First-principles data

DFT-PBEsol run on TiO2 (I4/m), Nb substituting for Ti, 1 in 12 finished: substitution energy = 1.0 eV
MACE-MPA-0 (machine-learned potential) run on rhombohedral Cd₂Zn₂SeTe₃ (No. 160), substitutional P impurity at the Se site, 1 in 4 finished: substitution energy = 1.2 eV
DFT (LDA) run on Mo2Se3Te (P3m1), Br substituting for Se (site 1 of 3), under -3% of biaxial strain in the (0001) plane, 1 in 12 (remark: doubtful: it includes the strain energy of another functional's geometry) finished: substitution energy = 0.8 eV
DFT-PBEsol run on hexagonal Ti₃C₂Ge (No. 194), substitutional In impurity at the Ge site, 1 in 8 finished: substitution energy = 0.8 eV
DFT-PBEsol run on trigonal YSc₂N₃ (No. 164), substitutional O impurity at the N site (next to 3 Sc and 3 Y), 1 in 12 finished: substitution energy = -3.3 eV
vdW-DF-cx run on hexagonal ordered W₀.₅Mo₀.₅Se₂ (No. 187), substitutional vanadium impurity at the W site, 1 in 4 (remark: doubtful: it includes the strain energy of another functional's geometry) finished: substitution energy = -0.4 eV
DFT-PBEsol run on tetragonal ZrTiNbN₃ (No. 107), substitutional vanadium impurity at the Ti site, 1 in 5 finished: substitution energy = 1.7 eV
DFT-PBEsol run on tetragonal Zr₃CN₂ (No. 139), substitutional O impurity at the N site, 1 in 10 finished: substitution energy = -1.7 eV
PBEsol+D3 run on Cu2ZnSiSe4 (I-4), Al substituting for Zn, 1 in 4 (remark: doubtful: it includes the strain energy of another functional's geometry) finished: substitution energy = 0.6 eV
DFT-PBEsol run on TaNbO5 (Pm), N substituting for O (next to 2 Ta), 1 in 20 finished: substitution energy = 5.3 eV
DFT-r2SCAN run on rhombohedral SrCaIr₃O₈ (No. 160), substitutional N impurity at the O site (site 3 of 4), 1 in 16 (remark: doubtful: it includes the strain energy of another functional's geometry) finished: substitution energy = 3.1 eV
SevenNet-l3i5 (machine-learned potential) run on tetragonal hafnium(IV) oxide, substitutional N impurity at the O site, 1 in 16 finished: substitution energy = 5.2 eV